With r²SCAN with HSE06 band edges, we obtain for a fluorine vacancy in tetragonal Ag2BaF2SrTe2 (space group P4mm) (at the allowed chemical potentials that minimize its formation energy) a defect formation enthalpy with the Fermi energy at midgap of 1.62 eV.

With HSE06, we obtain for the nitrogen-vacancy pair (N_O–V_O) in rhombohedral lanthanum aluminium oxide (remark: N_O–v_O(+5) may not be converged) a M_tot (q = +5) of 0 μ_B.

Calculations on monoclinic C4H6ClCuN10(100) (space group P2/c) (top layer H, then N, from the bulk band edges) with r²SCAN+rVV10 yield an ionization energy of 5.21 eV.

Calculations on the (100) surface of In2VO5 (space group Pna21) (ending in 2 O over InV) with r²SCAN+U yield a calculated band gap at the surface of 0.56 eV.

With HSE06, we obtain for the fluorine-phosphorus pair (F_O–P_Si) in zircon-type hafnium(IV) silicate (remark: the host may rearrange around F_O(-1)) an association energy for F_O[-1] + P_Si[+1] -> (F_O-P_Si)[0] (positive = bound) of 2.08 eV.

Calculations on Li on Mg's site in Ba2MgBi2 (space group Cmc21) (in the growth that favours it most) with r²SCAN+rVV10 with HSE06 band edges yield a defect formation energy at the valence band maximum (q = 0) of 0.70 eV and a defect formation energy at the valence band maximum (q = -1) of 0.72 eV.

With PBE0, we obtain for a vacancy of O next to interstitial H in α-quartz GeO2 (space group P3121) an E(+1/-1) - E_VBM of 5.07 eV.

Calculations on P migration by the interstitial mechanism in InGaAs2 (ordered zinc-blende, charge +1) with HSE06 yield an E_m in the (0 0 1) plane of 0.84 eV.